DFT results

- Y4SbTe3 (I4/mmm, No. 139): r2SCAN+rVV10 shear modulus 32.4 GPa, elastic modulus 83.8 GPa, Poisson ratio (ν) 0.29, ρ 6.14 g/cm3, bulk modulus under hydrostatic loading 67.4 GPa, elastic anisotropy (universal index) 3.2
- C2H6Br2SSe (P21/c): r2SCAN+rVV10 average partial charge on carbon by Bader partitioning -0.18 e, average partial charge on hydrogen by Bader partitioning 0.11 e, average partial charge on selenium by Bader partitioning 0.37 e, average partial charge on sulfur by Bader partitioning 0.20 e, average partial charge on bromine by Bader partitioning -0.43 e
- Cu4Te3S (Pmn21): r²SCAN atomic volume 22.7 Å3/atom
- Ca2H3B5O11 (C2, No. 5): r²SCAN H 1s orbital occupancy per atom 0.3, hydrogen 1s band centre (filled states only, valence band top at zero) -5.53 eV, B 2p orbital occupancy per atom 1.1, boron 2p band centre (filled states only, valence band top at zero) -5.15 eV, O 2p orbital occupancy per atom 5.0, oxygen 2p band centre (filled states only, valence band top at zero) -2.86 eV
- Sc5Co2Rh (I4/mcm, No. 140): r²SCAN Sc 3d orbital occupancy per atom 1.8, normalized first moment of the occupied Sc 3d projected density of states about E_F -1.81 eV, Co 3d orbital occupancy per atom 8.0, normalized first moment of the occupied Co 3d projected density of states about E_F -1.92 eV, Rh 4d orbital occupancy per atom 8.5, normalized first moment of the occupied Rh 4d projected density of states about E_F -2.75 eV
- BaSbTeO6 (P312): HSE06 theoretical minimum direct band gap 3.31 eV
- HfCuGe (I4/mmm, No. 139): r²SCAN Ge 4p orbital occupancy per atom 3.2, normalized first moment of the occupied Ge 4p projected density of states about E_F -3.53 eV
- Pb3(PO4)2 (C2/c, No. 15): r2SCAN + SOC spin-orbit-induced spin splitting in the valence band 0.00 meV, coefficient α of the SOC-induced valence-band spin splitting 0.00 eV Å, conduction-band spin splitting 0.00 meV, CB spin-splitting coefficient α 0.00 eV Å
- NbSeSBr2 (P-1, No. 2): r2SCAN + SOC spin-orbit-induced spin splitting in the valence band 0.00 meV, coefficient α of the SOC-induced valence-band spin splitting 0.00 eV Å, conduction-band spin splitting 0.00 meV, CB spin-splitting coefficient α 0.00 eV Å
- ScTiPd4 (Cmcm, No. 63): r²SCAN enthalpy of formation -0.73 eV atom⁻¹
- Zr4InC2Se (P-6m2, No. 187): r²SCAN L* 75, a* (CIELAB colour) -3, CIELAB yellow-blue coordinate b* 11, C*_ab 11
- W3Mo4Cr (P4/mmm): r²SCAN reflectance at a wavelength of 450 nm 57 %, reflectance at a wavelength of 550 nm 58 %, reflectance at a wavelength of 633 nm 58 %, reflectance at a wavelength of 650 nm 58 %
- AgInSbSe4 (Imma, No. 74): r2SCAN+rVV10 shortest Ag–Se distance 2.58 Å, shortest In–Se distance 2.73 Å, shortest Sb–Se distance 2.78 Å
- CoPt4 (R-3m): r²SCAN Co 3d orbital occupancy per atom 7.6, normalized first moment of the occupied Co 3d projected density of states about E_F -2.67 eV, Pt 5d orbital occupancy per atom 9.0, normalized first moment of the occupied Pt 5d projected density of states about E_F -3.52 eV
- Pd6CuSb (P4/mmm, No. 123): r²SCAN shortest Pd–Cu distance 2.71 Å, distance between nearest palladium atoms 2.71 Å, shortest Pd–Sb distance 2.79 Å
- Rb4NaCe3Te8 (R-3m, No. 166): r2SCAN+rVV10 atomic volume 38.6 Å3/atom